Computed values

MgZnAl [P31m] by optB88-vdW -> density of states within about 0.4 eV of the Fermi energy 0.329 states/eV per atom
MgCd3Zn2O6 [Pm], neutral Cd vacancy (site 3 of 3), 24-atom cell by vdW-DF2 -> net μ_spin per cell 1.999 Bohr magnetons, largest atomic spin magnetic moment 0.606 Bohr magnetons
PtMn [P4/mmm, tetragonal], substitutional Ir on the Pt site (Ir(Pt)), site fraction 1/16 by HSE12s -> net μ_spin per cell 0.000 Bohr magnetons
Li2SrSnSe4 [I-42m, tetragonal], neutral Sr-on-Li antisite (Sr(Li)), 32-atom cell, μ_i = μ_i(pure element) by optPBE-vdW (remark: doubtful: it includes the strain energy of another functional's geometry) -> formation energy E_f -0.07 eV
Al3B2As5(11-20) slab [R3m, rhombohedral], film thickness 7.5 Å by HSE -> EA 4.17 eV
strontium hexafluorotitanate(11-20) slab [R-3m, rhombohedral], film thickness 10.7 Å by LDA (remark: doubtful: it includes the strain energy of another functional's geometry) -> surface energy γ 0.37 J/m^2
ordered W0.5Mo0.5Ge2 [Cmmm, orthorhombic], neutral Mo vacancy (V(Mo)), 36-atom cell, μ_i = μ_i(pure element) by r²SCAN -> formation energy E_f 2.07 eV
Co2NiAl(100) slab [I-4m2, tetragonal], film thickness 9.1 Å by mBEEF -> vacuum work function 4.55 eV
SnSb2Te4 [R-3m], Au substituting for Sn, 1 in 4 by r2SCAN+rVV10 -> lattice parameter along the a axis 4.296 Å, unit-cell parameter c 41.24 Å, average bond length at the dopant site (6 nearest neighbors) 2.980 Å, change in cell volume per atom -3.666 %
In4GaP2As3(100) slab [C2, monoclinic], film thickness 14.0 Å by r²SCAN -> surface energy γ 0.94 J/m^2
ordered Ga0.75Al0.25P [I2_12_12_1, orthorhombic], neutral P vacancy (V(P)) (next to 4 Ga), 32 atoms per supercell by HSE -> calculated energy separation between the highest filled and lowest empty states 0.000 eV, largest atomic spin magnetic moment 0.095 Bohr magnetons
zinc(II) selenide [R-3m, rhombohedral] by GLLB-SC -> hole conductivity effective mass (directional harmonic mean) 0.466 m_0; vs experiment: ZnSe (zincblende, F-43m): hole mass = 0.6 m_e (300 K)